Calculated properties

Crystal & Symmetry & Method & Remark & Result \\
\hline
Cs$_4$SnGeI$_{11}$Cl & No. 8 & r2SCAN & doubtful: the gap is so narrow that the bands may be inverted & hole mass (harmonic mean over directions) 0.942 m_e \\
HfZrCu$_2$Si$_4$ & No. 99 & PBEsol & doubtful & density of states within about 0.4 eV of the Fermi level 0.346 states/eV per atom \\